Calculated properties

crystal & space group & experimental value & theory & remark & formation energy from the elements [eV atom⁻¹] \\
\hline
Sr2RuSnO6 & I4/m & - & GGA-PBEsol & - & -2.07 \\
MoCrSb4 & P2/m & - & r²SCAN & doubtful: it includes the strain energy of another functional's geometry & 0.06 \\
In$_3$GaTe$_4$ & P3m1 & - & PBEsol+D3 & doubtful: it includes the strain energy of another functional's geometry & -0.28 \\
W$_2$MoN$_3$ & P3m1 & - & PW91 & doubtful: it includes the strain energy of another functional's geometry & -0.37 \\
CaPd$_2$As$_2$ & I4/mmm & - & r²SCAN & doubtful: it includes the strain energy of another functional's geometry & -0.79 \\
Mg$_2$PbSe$_2$S & Cmc2$_1$ & - & MS2 & doubtful: it includes the strain energy of another functional's geometry & -1.03 \\
TiNbAlC & P63mc & - & optB88-vdW & doubtful: it includes the strain energy of another functional's geometry & -0.72 \\
InGaO$_3$ & R32 & - & GGA-PBEsol & - & -1.77 \\
Ti$_3$Mo$_3$Si$_5$ & Cm & - & PET-OMat-S (machine-learned potential) & doubtful: it relaxed to a cell whose proportions differ from the given one's by over 8% & -0.15 \\
HfSiO4 & I41md & HfSiO4 (hafnon (zircon structure), I41/amd): formation enthalpy = -2050.6 kJ/mol (298 K, drop solution calorimetry) & GGA-PBE & doubtful: it includes the strain energy of another functional's geometry & -2.91 \\
MnCoTe$_2$ & Pmma & - & GGA-PBEsol & - & -0.06 \\
CdSnO$_2$ & P4mm & - & rev-vdW-DF2 & - & -1.12 \\
InGa$_2$Sb$_3$ & C222 & - & PBE+D3 & doubtful: it includes the strain energy of another functional's geometry & -0.14 \\
Sn$_2$BiTaO$_6$ & Pmm2 & - & GGA-PBE & - & -1.67 \\
AlCl2Pd3Ti2 & I-4m2 & - & r2SCAN+rVV10 & doubtful: it includes the strain energy of another functional's geometry & -0.80 \\
NiCu$_7$ & Cmmm & - & MACE-MPA-0 (machine-learned potential) & - & 0.00 \\
Y2CoNi2P5 & Ibam & - & GGA-PBE & - & -0.81 \\
CrAu$_4$Ag & Cmc2$_1$ & - & GGA-PBE & - & 0.13 \\
PbZnS$_2$ & R$\bar{3}$m & - & r²SCAN & doubtful: it includes the strain energy of another functional's geometry & -0.62 \\
Mg$_2$CdZnS$_4$ & Pm & - & MACE-MPA-0 (machine-learned potential) & - & -1.07 \\
WMo$_3$N$_4$ & P$\bar{6}$m2 & - & GGA-PBE & doubtful: it includes the strain energy of another functional's geometry & -0.32 \\
GeZrO$_3$ & Pm$\bar{3}$m & - & GGA-PBEsol & - & -2.12 \\
HfSiC2 & P63mc & - & GGA-PBE & - & -0.07 \\
HfZrO4 & P21/c & - & LDA & doubtful: it includes the strain energy of another functional's geometry & -3.80 \\
NbSiC2 & R3m & - & rev-vdW-DF2 & doubtful: it includes the strain energy of another functional's geometry & 0.11 \\
Cd2BiBr & P3m1 & - & GGA-PBEsol & - & -0.17 \\
Sc2YAlO6 & R3 & - & MACE-MPA-0+D3(BJ) (machine-learned potential) & - & -3.59 \\
Cr2HfCN2 & I4/mmm & - & SevenNet-l3i5 (machine-learned potential) & not the ground state & -0.52 \\
Ca$_2$ZrSnO$_6$ & P4/mmm & - & MACE-MPA-0 (machine-learned potential) & - & -2.73 \\
NbWMoSi$_6$ & I4mm & - & r²SCAN & - & -0.39 \\
Sc$_4$YAlN$_6$ & C2/m & - & GGA-PBE & - & -1.63 \\
AlB3N4 & Imm2 & - & PET-MAD-S 1.6 (machine-learned potential) & doubtful: it includes the strain energy of another functional's geometry & -0.98 \\